First-principles data

Mg7Ga5 (space group C2/m) / r2SCAN (remark: elastically unstable) / elastic tensor component C11 78.6 GPa / elastic tensor component C12 49.9 GPa / elastic tensor component C13 29.3 GPa / elastic tensor component C22 51.4 GPa / elastic tensor component C23 48.9 GPa / elastic tensor component C33 70.2 GPa